DFT results

an adatom of Si on free-standing monolayer 1T-PtSe2 | dielectric-dependent range-separated hybrid r2SCAN | most stable charge state for E_F at midgap 0.00 e | most positive stable charge state 1 e | lowest thermodynamically stable charge state -1 e
ligand-exchange pathway from InF3 + SiCl(CH3)3 to InClF2 + SiF(CH3)3 in the gas phase | PBE0-D3(BJ)//ωB97X-D3(BJ) (remark: not checked against measurements) | ΔH‡(298 K) relative to separated reactants on the singlet surface -37.7 kJ mol⁻¹
Si(110) slab with H atoms on the remaining surface sites, gain peak (mostly the Si-H stretch of SiH2 bonded to Cl and Ge) in the infrared difference spectrum (after less before, reacting groups only, field normal to the surface, 20 cm-1 line width) of the step SiH2Cl2(g) → SiH2Cl* + Cl* (at two bonded surface atoms (bare Si and bare Ge)), cell covering 1.3 square nanometres | r2SCAN+rVV10 (remark: the product may have lower forms) | ω_harm 2202 cm^-1
hexagonal osmium (P63/mmc, no. 194), interstitial fluorine (F_i) diffusion | r²SCAN (remark: not checked against measurements; reaching this path from the most stable site may cost more) | migration energy for three-dimensional diffusion excluding zero-point energy 1.46 eV | zero-point-corrected energy barrier to three-dimensional migration 1.43 eV
luzonite-type Ga3AlAs4, Ru_i, alloy with an ordered atomic arrangement | HSE06 (remark: a lower state may be missing; this method missed its lab check on levels) | photoluminescence linewidth at 300 K for recombination of a conduction-band electron with the defect in charge state +1 0.24 eV
amorphous In-Ga-Zn oxide (In:Ga:Zn = 1:4:1), Zn atom (bonded to 4 O; 2.87 Å from the defect) at interstitial H (charge -1; as H on metal; nearest metals Zn at 1.8 Å, In at 1.9 Å, Ga at 2.9 Å, Zn at 2.9 Å and In at 3.1 Å) | r²SCAN (remark: not checked against measurements; a learned potential made the glass; usually not the lowest form at this charge; without the cell's charged background, about 0.2 eV higher per unit of positive charge; with the core hole its sign may differ) | initial-state zinc 1s core-electron binding energy minus its mean value in the film without defects -0.08 eV | Zn 1s binding energy shift without final-state effects, relative to the same atom in the absence of the defect -0.13 eV
(-111) surface of monoclinic HfO2, hydroxylated with 2.3 terminal and 2.3 bridging OH per nm², reaction O-H* + ZrBr4 → O-ZrBr3* + HBr (first ligand exchange), calculated in a cell of 1.31 square nanometers | transition-state theory on r2SCAN+rVV10 (remark: this method missed its lab check on barriers; a barrierless path may exist; a higher saddle may lie on the way; a lower path may exist; other bonds change too; the products lie above the transition state) | base-10 logarithm of the forward reaction rate constant (s⁻¹) from the adsorbed complex at 100 °C -3.9 | base-10 logarithm of the forward reaction rate constant (s⁻¹) from the adsorbed complex at 200 °C -0.2 | base-10 logarithm of the forward reaction rate constant (s⁻¹) from the adsorbed complex at 300 °C 2.2 | base-10 logarithm of the forward reaction rate constant (s⁻¹) from the adsorbed complex at 400 °C 3.9
4H-SiC (P63mc), Ga on Si's site next to a vacancy of Si, on the hexagonal site of Si and the quasi-cubic site of Si, net spin 3 μB at charge -2 and 2 μB at charge -3 | HISS (remark: the spin is unsure; the pair isn't bound at some charges; such barriers missed their lab check, and real ones can be far lower) | Marcus activation energy for electron capture by the defect in charge state -2 0.05 eV
reaction Cu(hfac)(cod)* → Cu(cod)* + hfac* on Al-terminated θ-CuAl2(001) precovered with 3.8 C2H5 per nm², 1.83 nm² cell, cod: 1,5-cyclooctadiene, hfac: hexafluoroacetylacetonate | harmonic transition-state theory on RPBE//rev-vdW-DF2 (remark: the layer rearranges into a higher form than its reference, and a lower one may exist; an adsorbed state may be short-lived; it may split as it lands; may be too fast, as any rise to the separated fragments isn't counted; the reactant is unbound in this method, so this means little) | log10 k_fwd (s⁻¹) at 200 °C 12.9 | log10 k_fwd (s⁻¹) at 300 °C 12.9 | log10 k_fwd (s⁻¹) at 400 °C 12.9
C interstitial near the Al2O3/4H-SiC(0001) interface, 4H-SiC (000-1) C-face/Al2O3, interface 2, 5.4 Å into the 4H-SiC, charge +2 bonded to 1 C and 2 Si, charge -2 bonded to 4 Si | HISS (remark: one site in one model; its depth differs with its charge; the same calculation in HSE06 missed its lab check) | U_eff = E(q+1) + E(q−1) − 2E(q) at q = +1 0.75 eV | U_eff = E(q+1) + E(q−1) − 2E(q) at q = 0 1.39 eV
perovskite BaTiO3 with 1 Na for Ba and 1 F for O in 8 formula units, lowest arrangement found, stress-free, space group P1 | r2SCAN+rVV10 (remark: not checked against measurements; functionals give different space groups) | normalised weight w_O at the valence band edge 0.99 | Ti contribution to the conduction band minimum 0.93 | O contribution to the conduction band minimum 0.06
bare β-Si3N4 (0001) surface, F atom (bonded to C, and to Si of the surface) of intact adsorbed hexafluorobutadiene, coverage 0.67 × 10¹⁴ cm⁻² | r2SCAN ΔSCF on r2SCAN+rVV10 geometries (remark: not checked against measurements; the surface is metastable, as it has a lower form; at best metastable, as a reacted form is lower; less sure, as electrons probably drifted into a level that the hole pulls down) | F 1s XPS peak shift on the binding-energy scale (zero at F bonded to C in gas-phase C4F6, with its heavy neighbor 1.35 Å away) 1.61 eV | final-state (screening) part of the F 1s shift (relative to F bonded to C in gaseous C4F6, 1.35 Å from its heavy neighbour) -2.01 eV
wurtzite ZnS with 33.3% Cd on the cation sublattice, fully relaxed, single Zn32Cd16S48 SQS | r2SCAN+rVV10 | mass density 4.451 g/cm³ | effective frequency of polar phonons polarized perpendicular to c 261 cm^-1 | effective IR-active phonon frequency for E ∥ c 257 cm^-1
a single Bi adatom on Re(0001) | transition-state theory on RPBE with r2SCAN+rVV10's prefactor (remark: the same calculation in r2SCAN+rVV10 missed its lab check on barriers; only a scale, as the barrier is under 3 kT) | hopping rate per path in the easiest direction at 250 °C 9.3e+10 s⁻¹ | hopping rate per path in the easiest direction at 400 °C 1.6e+11 s⁻¹
reactant complex of the gas-phase ligand exchange Co(tmeda)Cl2 + Al(CH3)3 → Co(tmeda)(CH3)Cl + Al(CH3)2Cl, quartet; tmeda: tetramethylethylenediamine | ωB97X-D3(BJ) | Al–Cl separation for the bond created by the reaction 2.42 angstrom | Mayer bond order (MBO) of the Al–Cl bond created during the reaction 0.43
aluminum nitride, C_N–Sc_Al pair, lowest-energy structure taken separately for each charge | DD-r2SCAN (remark: not checked against measurements) | relaxation volume in charge state 0 10.2 Å^3 | slope of the defect formation energy versus biaxial strain in the (001) plane (tensile positive) for charge state 0 -322 meV/% | slope of defect formation energy vs. axial tensile strain, uniaxial stress in the [100] direction, q = 0 -115 meV/%
amorphous form of InGaZnO4, O atom (bonded to 3 Ga; 2.99 Å from the defect) at an O vacancy with one H 4.2 Å away (charge -1; as H on metal; the missing O was bonded to 2 In, 1 Ga and 1 Zn; the metals nearest to the vacant site are In at 1.6 Å, In at 2.0 Å, Zn at 2.2 Å, Ga at 3.3 Å and Ga at 3.4 Å) | LAK on r2SCAN geometries (remark: such values missed their lab check; a learned potential made the glass; metals trap two of the electrons, and in HSE06 such forms are almost never as stable as charge +1) | ¹⁷O quadrupole coupling C_Q (eQV_zz/h) 5.38 MHz
an N vacancy with added F near the interface of Al2O3 on GaN(0001), 4.1 Å into the GaN from interface 1, the Ga face, (0001), of GaN against Al2O3 | HSE06 (remark: one site in one model; this method missed its lab check) | +2/0 trap level above the GaN valence band edge 2.58 eV
α-quartz SiO2 (P3221), Al on Si's site next to interstitial Li, charge 0, atom: O with 1 Si at 1.60 Å, 1 Al at 1.77 Å and 1 Li at 1.92 Å, 1.8 Å from the defect | HSE06 ΔSCF on r2SCAN geometries (remark: such values missed their lab check) | O 1s core-electron binding energy shift (ΔCEBE) relative to the pristine lattice -0.74 eV
interstitial O at the (110) twin boundary in MnP-type NiSi, most stable interstitial site that displaces no host atom, one solute atom per 0.68 nm² | r²SCAN (remark: not checked against measurements) | segregation energy from its most stable form, which pushes one Ni off its site into an interstice, in bulk NiSi (negative if bound) -0.68 eV
4H-SiC:N (P63mc, 0.781% of Si sites, [N] = 3.8×10²⁰ cm⁻³), charge-neutral periodic doping, quasicubic site bonded to 4 carbon atoms, cell fixed to the undoped r2SCAN lattice, dopant site symmetry m, no spin-orbit interaction | r²SCAN (remark: not checked against measurements; another form is close in energy, and other methods may prefer it) | theoretical lowest minority-spin in-gap impurity band centre, E − E_VBM 0.31 eV | theoretical lowest minority-spin in-gap impurity band, lower edge relative to the valence band maximum 0.19 eV | theoretical top of the lowest minority-spin impurity band in the gap above the valence band edge 0.45 eV | degree of occupation of the lowest minority-spin impurity band in the forbidden gap 100 % | localisation on the N atom of the lowest minority-spin in-gap impurity band 19 % | lowest minority-spin in-gap IB weight on N's neighbors 24 %
cleavage of the Ge–O bond by HCl in water for the GeH(SiH3)2-OH cluster model of SiGe, microsolvated by 3 additional waters, 1 M etchant with its components preassociated, direct no-adduct channel other than the lowest identified | ωB97M-V/SMD//B3LYP-D4 (remark: this method missed its lab check) | Gibbs free energy barrier at 25 °C (largest rise from the reactants or any preceding minimum) 29.1 kJ mol⁻¹
the reaction SiH2I2* → SiHI2* + H* on Ni-terminated δ-Ni2Si(100) (axes b < a < c) precovered with 13.4 Si per nm², 1.05 nm² cell | harmonic transition-state theory on optB88-vdW//rev-vdW-DF2 (remark: the same calculation in rev-vdW-DF2 missed its lab check on clean surfaces' barriers; the surface itself rearranges) | log10 k_fwd (s⁻¹) at 200 °C 7.9 | log10 k_fwd (s⁻¹) at 300 °C 8.7 | log10 k_fwd (s⁻¹) at 400 °C 9.3 | log10 of the reverse rate constant in s⁻¹ at 300 °C, per site at unit coverages -2.4 | log10 of the reactive sticking coefficient at 300 °C -2.0
NH2NH on NH-precovered Ru(10-15) (8.9 NH/nm²), 1.35 nm² of surface per periodic cell | optB88-vdW//rev-vdW-DF2 (remark: the same calculation in rev-vdW-DF2 missed its lab check on clean surfaces) | formation energy referenced to gas-phase NH3 and H2 1.32 eV | change in E_ads with respect to the pristine surface (positive = less strongly bound) 1.34 eV